First-principles data

| Compound | Space group | Case | Method | Remark | Result |
|---|---|---|---|---|---|
| hydroxyl-terminated alpha-Al2O3 (0001) (15.3 bridging OH per nm²) at a HCl coverage of 0.7 per nm² | - | 1.37 nm² supercell | r²SCAN+rVV10 | from a provisional projection | ⟨ICOHP⟩ of H–O bonds, added H bound to 1 O -7.08 eV; mean hydrogen–oxygen bond order (ICOBI) for added hydrogen bound to 1 O 0.56 |
| the gas-phase reaction La(NEtMe)3 + H2O → La(NEtMe)2(OH) + HNEtMe | - | - | r²SCAN-D4//PBE0-D3(BJ) | not checked against measurements | reaction enthalpy change, ΔH_rxn (298 K) -72.5 kJ/mol |
| neutral N atom interacting with a neutral Sc atom in vacuum | - | lowest state identified, spin-unrestricted SCF | scalar-relativistic MP2 | the basis may hold a barely bound electron too tightly; unlike r2SCAN's | number of spin-up minus spin-down electrons with the atoms 0.5 Å apart 2 |
| low-density a-InGaZnO4 (ρ = 5.24 g/cm³) | - | O atom (bonded to 1 In, 1 Ga and 1 Zn; 3.86 Å from the defect) at interstitial H (charge -1; as a hydroxyl; nearest metals Ga at 2.5 Å, In at 2.6 Å, In at 2.8 Å, In at 2.8 Å and In at 3.1 Å) | LAK on r²SCAN geometries | such values missed their lab check; a learned potential made the glass; metals trap two of the electrons, and in HSE06 such forms are almost never as stable as charge +1; the sign means little, as η is near 1 | ¹⁷O QCC (C_Q) -4.50 MHz |
| amorphous oxide with a metal composition of In:Ga:Zn = 1:4:1 | - | In atom (bonded to 5 O; 3.87 Å from the defect) at an O vacancy (charge 0; the missing O was bonded to 3 Ga; nearest metals Ga at 1.5 Å, Ga at 1.7 Å, Ga at 2.3 Å, Ga at 3.1 Å and Zn at 3.1 Å) | r2SCAN | not checked against measurements; a learned potential made the glass; with the core hole its sign may differ | initial-state In 1s binding energy relative to the average for indium in the defect-free film 0.42 eV; ΔEB(In 1s, initial state) with respect to the same site in the defect-free cell 0.19 eV |
| neutral V atom interacting with a neutral Mn atom in vacuum | - | most stable electronic state found, E = 0 for the dissociated atoms | scalar-relativistic ωB97M-V | not checked against measurements | two-body interaction energy at 0.5 Å separation 1048.5 eV; two-body interaction energy at 0.6 Å separation 527.7 eV; two-body interaction energy at 0.7 Å separation 275.7 eV; two-body interaction energy at 0.8 Å separation 150.7 eV; two-body interaction energy at 0.9 Å separation 85.02 eV; two-body interaction energy at 1 Å separation 47.88 eV |
| single Ni adatom on the Ta(110) surface | - | - | r²SCAN+rVV10 | - | nearest-neighbor Ta distance at the lowest-energy site 2.43 Å; height above the topmost atom of the clean surface at the most stable adsorption site 1.72 Å; Bader charge in the ground-state adsorption site -0.67 e; abs(ms) of the adatom from Hirshfeld partitioning, lowest-energy adsorption site 0.00 μ_B |
| TiSi2 | #70 | nitrogen at an interstitial site (N_i), lowest-energy site, N coordinated by 2 Si and 1 Ti | r2SCAN | - | lowest of the three local vibrational mode energies of N (host atoms fixed) 40 meV; second-lowest of the three local vibrational mode energies of N (host atoms fixed) 89 meV; highest of the three localised-mode energies of nitrogen (frozen host) 94 meV |
| uncovered (0001) face of ruthenium | - | surface Ru atom (bonded to 9 Ru, and to S of the adsorbate; level with the adsorbate-free surface's top heavy atom; one of 2 alike) beside the adsorbed product of the step EtSH → SEt* + H* (EtSH dissociates at a bond to H), surface concentration Γ = 0.99 nm⁻² | r²SCAN ΔSCF on r²SCAN+rVV10 geometries | its lab check passed, but had no case like this; the product may have lower forms | Ru 3d5/2 binding energy (referenced to the Fermi level, calibrated to one measured line) 279.72 eV; EB(Ru 3d5/2) − EB(substrate Ru 3d5/2) -0.28 eV; Ru 3d5/2 BE shift from the substrate line (initial-state part only) -0.25 eV; final-state contribution to the Ru 3d5/2 core-level shift relative to the substrate peak -0.03 eV |
| wurtzite AlN alloyed with Ca and Sn at 4.17% and 4.17% of the cation sites, respectively | - | zero pressure, one Al44Ca2Sn2N48 SQS | PBEsol | the same calculation in r2SCAN+rVV10 missed its lab check | ε∞ perpendicular to c 4.75; ε∞,∥ 4.97 |
| diamond-cubic Ge | #227 | complex formed by arsenic on a lattice site and oxygen at an interstitial site (As_Ge–O_i), at the measured lattice, charge +1, atom: As with 4 Ge at 2.44 to 2.50 Å and 1 O at 2.85 Å, part of the defect | HSE06 ΔSCF on r²SCAN geometries | such values missed their lab check; one k-point can split like atoms by about 0.3 eV | ΔEB(As 3d) relative to As_Ge (q = +1) -0.15 eV |
| FSG dielectric (SiOF) with [F] = 7 at.% (Si36F8O68) | - | one triplet O2 molecule, bottleneck aperture in one simulation box, ringed by 8 Si and 8 O atoms, centered 2.46 Å from the closest atom of the empty glass, 2.63 Å O-to-O closest contact | rev-vdW-DF2 on r²SCAN+rVV10 geometries | not checked against measurements; the glass is a bond-switching model; the search can miss sites where the gas takes an electron or reacts; the top is approximate, as no saddle converged | activation energy for permeation, from the gas phase to the top of the easiest path through the glass 0.25 eV; bottleneck energy of the easiest diffusion path through the glass, relative to the most stable site 0.49 eV |
| wurtzite-structure Ga0.75Sc0.25N with 4.17% of its cation sites occupied by Lu | - | zero pressure, one Ga34Sc12Lu2N48 SQS | PBEsol | not checked against measurements | static k value perpendicular to the c-axis at fixed strain 11.12; κ33 (static, fixed strain) 13.57 |
| H transfer to the surface, AlH3(N(CH3)3)* → AlH2(N(CH3)3)* + H*, on Al/Rh-terminated RhAl(110) | - | - | r²SCAN+rVV10//rev-vdW-DF2 | the same calculation in rev-vdW-DF2 missed its lab check; it probably has a faster way to split | forward activation barrier from the adsorbed reactant 0.07 eV; transition-state energy relative to the gas-phase reactant -3.56 eV |
| clean Ir(111) surface after uptake of 7.9 Br atoms/nm² | - | reaction Br(g) → Br(surface), 0.76 nm² supercell | r²SCAN+rVV10 | this method missed its lab check | ΔEr averaged over coverage from 0 to this value -2.89 eV |
| Pd(111) with adsorbed HCl and no other surface species or termination layer | - | coverage 0.95 per nm², reacted: split into Cl (on Pd) and H (on Pd), 1 Cl-H bond opened | RPBE | - | min. d(Cl–Pd), adsorbate Cl to surface Pd 2.44 Å |